Computed values

At the HSE06 ΔSCF level, a Hf atom (bonded to 5 O at 2.02 to 2.31 Å and 1 Ga at 3.13 Å; 2.0 Å from the defect's centre; 0.3 Å into the amorphous HfO2 from the interface) at an O vacancy (charge 0; 0.6 Å into the amorphous InGaZn4O7 from the interface) in a stack of HfO2 on InGaZn4O7 (both amorphous) (remark: atoms' shifts narrowly missed their lab check; one small model of the interface; the frozen core made Hf's shifts 21% too large in test molecules) shows a change in the same atom's Hf 4f binding energy on introducing the defect of -0.09 eV.
At the RPBE//rev-vdW-DF2 level, splitting of Ru(PF3)5* into Ru(PF3)4* and PF3* on the (0001) face of ruthenium with preadsorbed iodine at 2.5 × 10¹⁴ cm⁻² (1.59 nm² cell) (remark: an adsorbed state may be short-lived; the layer rearranges into a lower form than its reference; the layer has a lower arrangement that the search missed; the search may have missed a lower arrangement of the layer; the saddle is mainly another motion than the bond's breaking; further bonds break past the saddle) shows a reverse reaction barrier with respect to separately adsorbed products of 2.75 eV.
According to DFT (r2SCAN), a P_C-Ti_Si pair in 4H-SiC [P6_3mc] (4H polytype, charge 0, Cs but nearly C3v symmetry, atom: the defect's P, with 3 Si and 1 Ti as neighbours) has a largest principal self-force constant with all other atoms frozen of 24.1 eV/Å², a second-largest eigenvalue of the single-atom Hessian (all other atoms frozen) of 23.6 eV/Å² and an on-site force constant along the softest direction (all other atoms fixed) of 21.6 eV/Å².
According to DFT (r2SCAN), a C_Si-Ge_Si pair in quartz (SiO2) [P3_221] (net spin 1 μB at charge +1 and 0 μB at charge 0) (remark: such values missed their lab check) has a relaxation energy in charge state 0, from the equilibrium geometry of charge state +1 of 2.70 eV.
According to rev-vdW-DF2//r2SCAN+rVV10, BMe3 adsorbed on bare monoclinic HfO2(-111) (coverage 0.76 per nm², intact) (remark: not checked against measurements) has an adsorbate binding energy E_b (more negative = stronger binding) of -1.06 eV.
At the DFT (PBEsol) level, Ag randomly substituted for Ti in orthorhombic TiSi2 [Fddd] (2.9 per 100 lattice sites, or 9% of the Ti sites) shows a density of states at the Fermi level of 0.34 states/(eV atom).
At the r2SCAN+rVV10//rev-vdW-DF2 level, the reaction ZrCpCl3* → ZrCpCl2* + Cl* on Si-terminated ZrSi2(021) (axes c < a < b) (remark: this method puts whole depositions too far uphill) shows a ΔE_rxn (species adsorbed separately) of -1.14 eV.
At the rev-vdW-DF2 level, an ordered monolayer of the aminosilane C14H16F17NSi (O-H* + R-SiMe2(NMe2) → O-SiMe2R* + HNMe2, R = 1H,1H,2H,2H-perfluorodecyl) on Si(111), with one OH on each top Si atom (3.13 molecules per nm², 2 per cell) (remark: this kind of calculation missed its lab check) shows a molecular layer thickness, taken as the vertical distance from the uncoated surface's top atom to the layer's top atom, H not counted of 13.8 Å.
At the RPBE level, interstitial O at the Σ3 (112)[1-10] symmetric tilt grain boundary in rock-salt TiN (one solute atom per 0.88 nm²) (remark: not checked against measurements) shows a Δ(2γ_int) per solute atom in the Rice-Wang model, solute in the as-cleaved position (negative = embrittling) of 0.60 eV.
According to r2SCAN+rVV10, a single Bi atom adsorbed on monolayer WS2 has a closest S separation at the energetically most favourable adsorption site of 3.61 Å, an adatom z coordinate at its ground-state site, with the clean surface's topmost atom at z = 0 of 3.11 Å, a Bader charge at the lowest-energy site of 0.11 e and an abs(μ_spin) on the adatom (Hirshfeld, lowest site) of 2.67 μ_B.
At the hybrid DFT (HSE06) level, a Ga dangling bond (backed by three N) with added SH near the interface of Si3N4 on the polar faces of GaN (0.6 Å into the GaN from interface 1, the Ga face, (0001), of GaN against Si3N4) (remark: one site in one model) shows a total spin magnetization in charge state +1 of 1 μ_B and a peak single-atom spin from Hirshfeld population analysis, on N, in the +1 charge state of 0.38 μ_B.
At the PBEsol ΔSCF on r2SCAN+rVV10 geometries level, a B atom (in BCl2; bonded to 2 Cl, and to N of the surface) of reacted BCl3 (split into BCl2 (on N) and Cl (on Si)) on pristine β-Si3N4(10-10) (coverage 0.76 per nm²) (remark: not checked against measurements; other products may be lower; less sure, as electrons probably drifted into a level that the hole pulls down) shows a ΔBE(B 1s) vs. gas-phase BCl3 (reference B bonded to 3 Cl) of -2.22 eV.
According to RPBE ΔSCF on r2SCAN+rVV10 geometries, a surface Cu atom (bonded to H and 8 Cu, and to Si of the adsorbate; 0.1 Å above the adsorbate-free surface's top heavy atom; one of 3 alike) beside reacted SiH3(NiPr2) (split into C6H16NSi (on Cu) and H (on Cu)) on bare (100)-oriented copper surface (coverage 0.99 per nm²) (remark: its lab check passed, but had no case like this; other products may be lower) has a BE(Cu 2p3/2) relative to the Fermi edge with single-line experimental calibration of 933.02 eV and a ΔBE(Cu 2p3/2) vs. the substrate peak of 0.21 eV.
According to DFT (r2SCAN), a Mg_Hf-Y_Zr pair in ordered Hf0.5Zr0.5O2 [Pc] (polar orthorhombic phase, Hf and Zr in alternate (001) planes, charge -1, atom: Y with 8 O at 2.21 to 3.04 Å, part of the defect) has an Y Bader charge q (ground state) of 2.24 e.
According to DFT (r2SCAN), a Si3≡Si• dangling bond near the HfO2/Si(001) interface (0.7 Å into the Si from interface 2, the lower (001) face of Si against HfO2, total charge 0, reaction: Si-H + H′2 → Si-H′ + HH′) (remark: one path at one site in one model; the same calculation in HSE06 missed its lab check) has an E(initial) w.r.t. isolated passivated site (q = 0) + gas-phase H2 of 0.05 eV, a transition state (TS) energy with the non-interacting neutral passivated defect and H2 gas molecule as the reference of 1.85 eV and an E_FS relative to isolated neutral passivated site + H2(g) of 0.40 eV.
According to HSE06 on r2SCAN geometries, a Zn atom (bonded to 4 O; 3.08 Å from the defect) at interstitial H (charge +1; as a hydroxyl; nearest metals Zn at 2.3 Å, Zn at 2.5 Å, In at 2.8 Å, In at 2.8 Å and In at 3.0 Å) in amorphous indium zinc oxide with an atomic In:Zn ratio of 1:3 (remark: such values missed their lab check; a learned potential made the glass; includes a lasting rearrangement of the glass; the sign means little, as η is near 1) has a C_Q(⁶⁷Zn) of 35.3 MHz.